First-principles data

## indium zinc oxide (amorphous, 1 In per 2 Zn), Zn atom (bonded to 4 O at 1.96 to 2.04 Å) (the lower in coupling of 2 such), no defects, quench #4
r2SCAN results
remark: such values missed their lab check; a learned potential made the glass
nuclear quadrupole coupling constant C_Q of ⁶⁷Zn: 14.8 MHz
EFG asymmetry parameter η: 0.70

## indium zinc oxide (amorphous, 5 In per 1 Zn), Zn atom (bonded to 4 O; 3.63 Å from the defect) at interstitial H (charge -1; as H on metal; nearest metals In at 1.8 Å, In at 1.9 Å, In at 3.0 Å, In at 3.5 Å and Zn at 3.6 Å)
LAK on r²SCAN geometries results
remark: such values missed their lab check; a learned potential made the glass; usually not the lowest form at this charge; the sign means little, as η is near 1
nuclear quadrupole coupling constant C_Q of ⁶⁷Zn: 14.8 MHz

## amorphous Ga-Zn oxide (Ga:Zn = 1:5), Zn atom (bonded to 4 O; 3.65 Å from the defect) at an O vacancy holding two H (charge 0; as two H on metals; the missing O was bonded to 1 Ga and 3 Zn; nearest metals Ga at 1.8 Å, Zn at 2.0 Å, Zn at 2.7 Å, Zn at 2.8 Å and Zn at 3.1 Å)
HSE06 on r²SCAN geometries results
remark: such values missed their lab check; a learned potential made the glass; the sign means little, as η is near 1
nuclear quadrupole coupling constant C_Q of ⁶⁷Zn: 17.5 MHz

## gallium zinc oxide (amorphous, 1 Ga per 2 Zn), Zn atom (bonded to 4 O; 3.47 Å from the defect) at interstitial H (charge +1; as a hydroxyl; nearest metals Ga at 2.4 Å, Zn at 2.4 Å, Zn at 2.5 Å, Zn at 2.9 Å and Zn at 3.0 Å)
HSE06 on r²SCAN geometries results
remark: such values missed their lab check; a learned potential made the glass; includes a lasting rearrangement of the glass; the sign means little, as η is near 1
nuclear quadrupole coupling constant C_Q of ⁶⁷Zn: -22.3 MHz

## amorphous In-Zn oxide (In:Zn = 1:5), Zn atom (bonded to 4 O; 2.53 Å from the defect) at an O vacancy (charge +2; the missing O was bonded to 1 In and 3 Zn; nearest metals Zn at 1.7 Å, Zn at 1.9 Å, Zn at 2.5 Å, In at 2.7 Å and Zn at 3.3 Å)
HSE06 on r²SCAN geometries results
remark: such values missed their lab check; a learned potential made the glass; includes a lasting rearrangement of the glass
nuclear quadrupole coupling constant C_Q of ⁶⁷Zn: 14.0 MHz

## indium zinc oxide (amorphous, 1 In per 3 Zn), Zn atom (bonded to 4 O; 3.27 Å from the defect) at an O vacancy (charge +2; the missing O was bonded to 4 Zn; nearest metals Zn at 1.8 Å, Zn at 1.9 Å, Zn at 2.0 Å, Zn at 2.1 Å and Zn at 3.0 Å)
LAK on r²SCAN geometries results
remark: such values missed their lab check; a learned potential made the glass; the sign means little, as η is near 1
nuclear quadrupole coupling constant C_Q of ⁶⁷Zn: -8.7 MHz

## amorphous In-Ga-Zn oxide (In:Ga:Zn = 5:1:6), Zn atom (neighbours O at 1.92, 1.94, 1.96 and 2.10 Å; nearest metal Zn at 3.05 Å; 1.87 Å from the defect) at an O vacancy (charge +2; the missing O was bonded to 1 In, 1 Ga and 2 Zn; nearest metals Zn at 1.9 Å, Zn at 2.2 Å, Ga at 2.4 Å, In at 2.6 Å and Zn at 3.1 Å)
LAK on r²SCAN geometries results
remark: such values missed their lab check; a learned potential made the glass; the sign means little, as η is near 1
nuclear quadrupole coupling constant C_Q of ⁶⁷Zn: 17.2 MHz
EFG asymmetry parameter η: 0.99

## amorphous In-Ga-Zn oxide (In:Ga:Zn = 2:1:3), Zn atom (bonded to 4 O; 3.46 Å from the defect) at an O vacancy holding one H (charge +1; as H on metal; the missing O was bonded to 2 In and 2 Zn; nearest metals Zn at 1.8 Å, In at 2.0 Å, In at 2.5 Å, Zn at 2.7 Å and In at 3.5 Å)
r2SCAN results
remark: such values missed their lab check; a learned potential made the glass
nuclear quadrupole coupling constant C_Q of ⁶⁷Zn: -15.4 MHz
EFG asymmetry parameter η: 0.41

## amorphous In-Ga-Zn-O (In:Ga:Zn = 2:3:1), Zn atom (bonded to 4 O; 3.22 Å from the defect) at an O vacancy (charge 0; the missing O was bonded to 2 Ga and 1 Zn; nearest metals Ga at 1.5 Å, Zn at 1.8 Å, In at 2.5 Å, Ga at 3.0 Å and Zn at 3.2 Å)
HSE06 on r²SCAN geometries results
remark: such values missed their lab check; a learned potential made the glass
nuclear quadrupole coupling constant C_Q of ⁶⁷Zn: -30.9 MHz

## amorphous In-Ga-Zn-O (In:Ga:Zn = 1:2:1), Zn atom (bonded to 4 O at 1.88 to 2.17 Å), no defects, quench #7
HSE06 on r²SCAN geometries results
remark: such values missed their lab check; a learned potential made the glass
nuclear quadrupole coupling constant C_Q of ⁶⁷Zn: -38.4 MHz

## amorphous In-Ga-Zn oxide (In:Ga:Zn = 1:1:2), Zn atom (bonded to 4 O at 1.89 to 2.06 Å), defect-free, quenched sample 8
r2SCAN results
remark: such values missed their lab check; a learned potential made the glass
nuclear quadrupole coupling constant C_Q of ⁶⁷Zn: 26.5 MHz
EFG asymmetry parameter η: 0.34

## amorphous In-Ga-Zn-O (In:Ga:Zn = 1:4:1), Zn atom (bonded to 5 O; 3.02 Å from the defect) at an O vacancy holding one H (charge +1; as H on metal; the missing O was bonded to 2 Ga; nearest metals Ga at 1.8 Å, Ga at 2.4 Å, Zn at 2.7 Å, Ga at 2.9 Å and Zn at 3.0 Å)
LAK on r²SCAN geometries results
remark: such values missed their lab check; a learned potential made the glass; the sign means little, as η is near 1
nuclear quadrupole coupling constant C_Q of ⁶⁷Zn: -12.6 MHz

## indium zinc oxide (amorphous, 1 In per 1 Zn), Zn atom (bonded to 4 O; 3.87 Å from the defect) at interstitial H (charge -1; as a hydroxyl; nearest metals In at 2.5 Å, In at 2.7 Å, In at 2.8 Å, In at 2.8 Å and In at 3.1 Å)
LAK on r²SCAN geometries results
remark: such values missed their lab check; a learned potential made the glass; it may ionize in a larger cell; metals trap two of the electrons, and in HSE06 such forms are almost never as stable as charge +1
nuclear quadrupole coupling constant C_Q of ⁶⁷Zn: -14.8 MHz

## gallium zinc oxide (amorphous, 1 Ga per 1 Zn), Zn atom (with a share of the trapped electrons; neighbours O at 1.93, 2.01 and 2.05 Å; nearest metal Ga at 2.50 Å; 2.74 Å from the defect) at interstitial H (charge -1; as a hydroxyl; nearest metals Zn at 2.4 Å, Zn at 2.4 Å, Zn at 2.6 Å, Zn at 2.7 Å and Zn at 3.2 Å)
LAK on r²SCAN geometries results
remark: such values missed their lab check; a learned potential made the glass; metals trap two of the electrons; includes a lasting rearrangement of the glass
nuclear quadrupole coupling constant C_Q of ⁶⁷Zn: 16.8 MHz
EFG asymmetry parameter η: 0.61

## amorphous In-Ga-Zn-O (In:Ga:Zn = 4:1:1), Zn atom (bonded to 4 O at 1.88 to 2.00 Å), no defects, quench #5
HSE06 on r²SCAN geometries results
remark: such values missed their lab check; a learned potential made the glass
nuclear quadrupole coupling constant C_Q of ⁶⁷Zn: -20.9 MHz

## gallium zinc oxide (amorphous, 2 Ga per 1 Zn), Zn atom (bonded to 4 O; 2.34 Å from the defect) at interstitial H (charge -1; as a hydroxyl; nearest metals Zn at 2.3 Å, Ga at 2.4 Å, Ga at 2.5 Å, Ga at 2.7 Å and Ga at 2.8 Å)
HSE06 on r²SCAN geometries results
remark: such values missed their lab check; a learned potential made the glass; metals trap two of the electrons; includes a lasting rearrangement of the glass
nuclear quadrupole coupling constant C_Q of ⁶⁷Zn: -17.2 MHz

## amorphous InGaZnO₄ (a-InGaZnO₄), Zn atom (bonded to 4 O; 3.40 Å from the defect) at interstitial H (charge +1; as a hydroxyl; nearest metals Ga at 2.6 Å, In at 2.7 Å, In at 2.7 Å, Ga at 3.0 Å and Zn at 3.4 Å)
HSE06 on r²SCAN geometries results
remark: such values missed their lab check; a learned potential made the glass; includes a lasting rearrangement of the glass
nuclear quadrupole coupling constant C_Q of ⁶⁷Zn: 27.7 MHz

## gallium zinc oxide (amorphous, 5 Ga per 1 Zn), Zn atom (bonded to 4 O at 1.91 to 2.05 Å), no defects, quench #6
r2SCAN results
remark: such values missed their lab check; a learned potential made the glass
nuclear quadrupole coupling constant C_Q of ⁶⁷Zn: 20.4 MHz
EFG asymmetry parameter η: 0.67

## amorphous In-Ga-Zn oxide (In:Ga:Zn = 1:3:6), Zn atom (bonded to 3 O; 3.41 Å from the defect) at an O vacancy (charge +2; the missing O was bonded to 1 In and 3 Zn; nearest metals Zn at 2.0 Å, Zn at 2.0 Å, In at 2.4 Å, Zn at 2.5 Å and Zn at 2.9 Å)
r2SCAN results
remark: such values missed their lab check; a learned potential made the glass
nuclear quadrupole coupling constant C_Q of ⁶⁷Zn: 56.2 MHz
EFG asymmetry parameter η: 0.23

## amorphous In-Ga-Zn-O (In:Ga:Zn = 1:3:2), Zn atom (bonded to 4 O at 1.87 to 2.10 Å), no defects, quench #6
r2SCAN results
remark: such values missed their lab check; a learned potential made the glass
nuclear quadrupole coupling constant C_Q of ⁶⁷Zn: -26.2 MHz
EFG asymmetry parameter η: 0.29

## amorphous In-Ga-Zn oxide (In:Ga:Zn = 3:2:1), Zn atom (bonded to 4 O at 1.95 to 2.13 Å), defect-free, quenched sample 8
r2SCAN results
remark: such values missed their lab check; a learned potential made the glass
nuclear quadrupole coupling constant C_Q of ⁶⁷Zn: 27.1 MHz
EFG asymmetry parameter η: 0.40

## amorphous In-Ga-Zn oxide (In:Ga:Zn = 3:1:2), Zn atom (bonded to 4 O; 3.17 Å from the defect) at an O vacancy holding one H (charge -1; as H on metal; the missing O was bonded to 1 In and 2 Zn; nearest metals Zn at 1.8 Å, Zn at 2.0 Å, In at 2.1 Å, In at 3.3 Å and Ga at 3.4 Å)
HSE06 on r²SCAN geometries results
remark: such values missed their lab check; a learned potential made the glass; it may ionize in a larger cell; metals trap two of the electrons, and in HSE06 such forms are almost never as stable as charge +1
nuclear quadrupole coupling constant C_Q of ⁶⁷Zn: -32.2 MHz

## amorphous In-Ga-Zn-O (In:Ga:Zn = 3:1:1), Zn atom (bonded to 6 O; 3.56 Å from the defect) at an O vacancy (charge +2; the missing O was bonded to 2 In and 2 Zn; nearest metals Zn at 2.2 Å, In at 2.5 Å, Zn at 2.6 Å, In at 2.7 Å and Zn at 3.6 Å)
HSE06 on r²SCAN geometries results
remark: such values missed their lab check; a learned potential made the glass
nuclear quadrupole coupling constant C_Q of ⁶⁷Zn: 15.0 MHz

## amorphous In-Ga-Zn-O (In:Ga:Zn = 1:1:4), Zn atom (bonded to 4 O; 2.94 Å from the defect) at an O vacancy with one H 4.2 Å away (charge -1; as H on metal; the missing O was bonded to 4 Zn; the metals nearest to the vacant site are Zn at 1.5 Å, Zn at 1.7 Å, In at 2.1 Å, Zn at 2.7 Å and Zn at 3.3 Å)
r2SCAN results
remark: such values missed their lab check; a learned potential made the glass; it may ionize in a larger cell; metals trap two of the electrons, and in HSE06 such forms are almost never as stable as charge +1
nuclear quadrupole coupling constant C_Q of ⁶⁷Zn: -14.5 MHz
EFG asymmetry parameter η: 0.68

## amorphous In-Ga-Zn-O (In:Ga:Zn = 2:1:2), Zn atom (bonded to 5 O; 3.84 Å from the defect) at an O vacancy holding one H (charge +1; as H on metal; the missing O was bonded to 1 In, 1 Ga and 1 Zn; nearest metals Ga at 1.9 Å, Zn at 2.2 Å, Zn at 2.7 Å, In at 3.0 Å and Ga at 3.7 Å)
HSE06 on r²SCAN geometries results
remark: such values missed their lab check; a learned potential made the glass; the sign means little, as η is near 1
nuclear quadrupole coupling constant C_Q of ⁶⁷Zn: -13.2 MHz

## amorphous In-Ga-Zn oxide (In:Ga:Zn = 4:2:3), Zn atom (bonded to 4 O; 2.33 Å from the defect) at an O vacancy with one H 3.4 Å away (charge -1; as H on metal; the missing O was bonded to 1 In, 1 Ga and 2 Zn; the metals nearest to the vacant site are In at 1.4 Å, In at 2.1 Å, In at 2.1 Å, Zn at 3.0 Å and Ga at 3.4 Å)
r2SCAN results
remark: such values missed their lab check; a learned potential made the glass; metals trap two of the electrons, and in HSE06 such forms are almost never as stable as charge +1
nuclear quadrupole coupling constant C_Q of ⁶⁷Zn: 31.8 MHz
EFG asymmetry parameter η: 0.48